r2SCAN+rVV10 gives the ligand transfer F* + BBr3 → Br* + BFBr2, which hands Br to a top La atom (originally bonded to 9 F) on LaF3(0001) surface (cell area 1.33 nm²) a Bader charge of the reacting F atom at the transition state of -0.88 e, a Bader charge of the reacting B atom at the transition state of 1.89 e and a Bader charge of the reacting Br atom at the transition state of -0.61 e.
HSE06 gives Zn-site Li paired with Zn-site Mg in zinc oxide (ZnO) (charge 0, spin 1/2, about Cs symmetry, nucleus: Zn with 4 O at 1.93 to 2.02 Å, 2.02 Å from the atom with the most spin) a ⁶⁷Zn electric quadrupole coupling e²qQ/h of 17.5 MHz, a nuclear quadrupole coupling asymmetry η of 0.06, a ∫(ρ↑ − ρ↓) dV over the atom's Voronoi cell of 0.009 electrons, an atomic s spin population ρs (PAW sphere) of -0.005 electrons, a p-projected spin magnetization within the atom's PAW sphere of -0.006 electrons and a d contribution to the site's PAW-sphere spin magnetisation of 0.022 electrons.